At the r²SCAN+rVV10 level, ZnKRbI4 in P2_1/m, no. 11 shows a net magnetic moment of 0.00 μB per atom.
According to PBE0, clinohedrite (CaZnSiO4·H2O) has a net magnetic moment of 0.00 μB per atom.
At the r²SCAN+rVV10 level, Ga3O7As in R3m, no. 160 shows a net magnetic moment of 0.00 μB per atom.
At the r2SCAN level, MgSr2BaSi2O8 in P-3m1, no. 164 shows a net magnetic moment of 0.00 μB per atom.
At the r²SCAN+U level, FeMg2F6 in P4_2/mnm, no. 136 (remark: the magnetic order is undecided) shows a net magnetic moment of 0.44 μB per atom.
According to r²SCAN+U, TaTi4Ca4NaSi5O25 in P1, no. 1 has a net magnetic moment of 0.00 μB per atom.
According to r²SCAN+rVV10, Sn2AsTe4 in C2/m, no. 12 has a net magnetic moment of 0.00 μB per atom.
According to r2SCAN, Ca4Ni3C5 in C2/m has a net magnetic moment of 0.00 μB per atom.
According to r²SCAN+rVV10, WCdSr2O6 in P2_1/c, no. 14 has a net magnetic moment of 0.00 μB per atom.
At the r2SCAN level, CaCu5-type YFe5 in P6/mmm shows a net magnetic moment of 2.02 μB per atom.
At the PBEsol level, VNb2C2 in C2/m, no. 12 shows a net magnetic moment of 0.00 μB per atom.
According to r²SCANh, Bi7Cd16ScSb8O48 in R3 has a net magnetic moment of 0.00 μB per atom.
According to HSE06+D3, N15S16F48P in Cm, no. 8 has a net magnetic moment of 0.00 μB per atom.
At the r2SCAN level, InTaO4 in Cmmm shows a net magnetic moment of 0.00 μB per atom.
At the r2SCAN level, Al7Cu24Li in Imm2, no. 44 shows a net magnetic moment of 0.00 μB per atom.
According to r²SCAN+rVV10, BiSb3Te3 in R-3m, no. 166 has a net magnetic moment of 0.00 μB per atom.
According to r²SCAN+rVV10, Ga4As3N in P-43m, no. 215 has a net magnetic moment of 0.00 μB per atom.
At the r2SCAN level, BaTa2O6 (barium metatantalate) in P4/m, no. 83 shows a net magnetic moment of 0.00 μB per atom.
At the r²SCAN+rVV10 level, NiNb2S5 in Cmcm, no. 63 shows a net magnetic moment of 0.00 μB per atom.
At the r²SCAN+rVV10 level, Sn3Mg in Pm-3m, no. 221 shows a net magnetic moment of 0.00 μB per atom.
At the HSE06 level, NiZnLa2O6 in P2_1/c, no. 14 shows a net magnetic moment of 0.00 μB per atom.
At the r2SCAN level, BiNd2O in P4/nmm, no. 129 (remark: 4f moments left out) shows a net magnetic moment of 0.00 μB per atom.
According to r2SCAN, ordered Ag2Mg0.875Cd0.125GeO4 in I-4, no. 82 has a net magnetic moment of 0.00 μB per atom.
According to r2SCAN, La2H3P3O9 in Pnma, no. 62 has a net magnetic moment of 0.00 μB per atom.